Computed values

Compound & Symmetry & System & Functional & Remark & Result \\
\hline
HfTaGe & P4/nmm & - & r²SCAN+SOC & - & density of electronic states g(E) within roughly 0.2 eV on either side of the Fermi level 0.370 states/eV per atom \\
HoAu2 & I4/mmm & (001) surface, 4.5 Å film & r2SCAN & - & surface formation energy 0.92 J/m² \\
Ba$_{2}$SrCaSe$_{4}$ & P2/m & neutral Se vacancy (V$_{Se}$) (next to 3 Ba, 1 Ca and 2 Sr), 32-site supercell & DD-r²SCANH & doubtful: the k-mesh, or the interpolation on it, may be too coarse & computed width of the largest electronic gap close to E$_{F}$ 2.662 eV; computed E$_{LUMO}$ − E$_{HOMO}$ 0.695 eV \\
RhPtGe & F$\bar{4}$3m & - & HSE06 & - & density of electronic states g(E) within roughly 0.4 eV on either side of the Fermi level 0.310 states/eV per atom \\
Tl$_{2}$MnSnTe$_{4}$(100) slab & I$\bar{4}$2m & d$_{slab}$ = 12.6 Å & r2SCAN & not the ground state & conduction band minimum below the vacuum level 4.54 eV \\
PtPd5Cu6 & Cmmm & (010) surface, 18.9 Å film & PET-OMat-S (machine-learned potential) & - & surface formation energy 1.48 J/m² \\
FrTl2In & P21/m & neutral In vacancy, 32-atom cell, from the pure elements & r2SCAN & doubtful: it includes the strain energy of another functional's geometry & E$_{f}$ 0.42 eV \\
BaPdIn(10$\bar{1}$0) slab & P$\bar{6}$2m & d$_{slab}$ = 20.1 Å & r2SCAN & doubtful: the cells may differ in a second way, such as a distortion that only some of them made, so their differences needn't come from the stated change & surface formation energy 0.59 J/m² \\
K2UF6 & P-62m & (10-10) surface, 22.7 Å film & HISS & - & ionization potential (IP) 6.16 eV \\
K4Pd2Te3Se & Cm & - & PBEsol & - & V/N 31.4 Å³/atom \\
Pt$_{9}$In$_{2}$Bi & P4/mmm & As atom occupying a Bi lattice site (As$_{Bi}$), 1 of 4 replaced & HSE06 & - & energy of substitution 0.28 eV \\
ScGeSe(100) slab & P4/nmm & d$_{slab}$ = 9.2 Å & r²SCAN+rVV10 & - & density of electronic states g(E) within roughly 0.2 eV on either side of the Fermi level 0.414 states/eV per atom \\